iridium thermal ALD on the Ir(111) surface by alternating IrF6 and CH3CH(CH3)OH pulses, doses: 10 Pa for 2 s then 100 Pa for 10 s, with 5 s purges / a mean-field microkinetic model on rev-vdW-DF2 (worse than guessing on published processes) (remark: this model missed its lab check; no growth of Ir, with solid IrF3 favoured; that may be false, as this functional puts deposition too far uphill) / net Ir growth per cycle (300 °C): 0.00 atoms/nm²